Calculated properties

Within r2SCAN+rVV10, AsPoBr (space group P3m1) is found to have an average Bader volume of As of 21.9 Å3, an average Bader volume of Po of 33.3 Å3 and an average Bader volume of Br of 32.3 Å3.